LiSi2N3 (Cmc21), native N interstitial (N_i) | r²SCAN with HSE06 band edges | ZPL energy for electron capture by the 0 charge state: 3.65 eV | structural relaxation energy after a defect of charge 0 captures an electron: 1.10 eV | mean phonon energy ħω for electron capture at q = 0: 94 meV | lower-bound Huang-Rhys factor for capture of an electron by the defect with charge 0: 11.6 | classical electron capture barrier ΔE_b (initial charge 0): 1.49 eV | photoluminescence peak energy for radiative recombination of a conduction-band electron with the defect in charge state 0: 2.56 eV
NaNO (P21/c), Cl on O's site, site 4e at 0.03 0.15 0.86 | HSE06 hybrid DFT | (+/0) thermodynamic transition level above the valence band edge: 1.54 eV | (+/0) thermodynamic transition level below the conduction band edge: 3.36 eV | (0/-) thermodynamic transition level above the valence band edge: 2.94 eV | (0/-) thermodynamic transition level below the conduction band edge: 1.95 eV
BiLaO4(010) slab (C2/c), terminated by 2 O over La, from the bulk band edges | HSE06 hybrid DFT | conduction band minimum below the vacuum level: 5.74 eV
ZrMgN2 (I41/amd), Li incorporated on the Mg sublattice (Li_Mg) | DD-RSH-CAM | (0/-) thermodynamic transition level above the valence band edge: 0.00 eV | (0/-) thermodynamic transition level below the conduction band edge: 1.75 eV